DFT results

metal-ferroelectric-metal stack of (111)-oriented Pca2_1 Hf0.5Zr0.5O2 and Pt(111) electrodes at zero bias, 6 cation planes thick, ordered alloy, fcc Pt strained to fit the film, abrupt single-domain model, polarization counted from cubic fluorite, with Si in place of all the outermost cations at its top interface, polarized toward the top interface | r2SCAN+rVV10 (remark: not checked against measurements; an electrode reconstructed; rough, as the potential in the film isn't linear) | electric displacement field (D) at the film midplane: 26.4 μC/cm²
IrAl(001)/PbZr0.5Ti0.5O3(001)/IrAl(001) capacitor (P4mm film, Ir-terminated electrodes) under short-circuit boundary conditions, 16 cation planes thick, ending in (Zr,Ti)O2 below and PbO above, ordered alloy, CsCl-type IrAl strained to fit the film, abrupt single-domain model, polarized toward the top interface | r2SCAN+rVV10 (remark: not checked against measurements; the electrode is strained by up to 5.7%; sensitive to the k-mesh) | electric displacement field (D) at the film midplane: 84.6 μC/cm²